DFT results

[rev-vdW-DF2] reaction N2* → 2 N* on N-terminated ε-TaN(10-11): breaking N–N bond length in the transition state = 2.07 Å, TS imaginary mode frequency with a frozen slab (absolute value) = 350 cm-1, q_ads(TS), net Bader charge = -2.16 e, zero-point energy correction to the forward activation energy = -0.05 eV
[rev-vdW-DF2] the reaction N2H4* → 2 NH2* on Mo(110) precovered with 3.6 Br per nm², 1.12 nm² cell: breaking N–N bond length in the transition state = 1.80 Å, TS imaginary mode frequency with a frozen slab (absolute value) = 544 cm-1, q_ads(TS), net Bader charge = -0.20 e, zero-point energy correction to the forward activation energy = -0.11 eV
[rev-vdW-DF2] (CH3)2NNH2* fragmentation step giving N(CH3)2* + NH2* on an Rh(111) slab: breaking N–N bond length in the transition state = 2.12 Å, TS imaginary mode frequency with a frozen slab (absolute value) = 131 cm-1, q_ads(TS), net Bader charge = -0.09 e, zero-point energy correction to the forward activation energy = -0.13 eV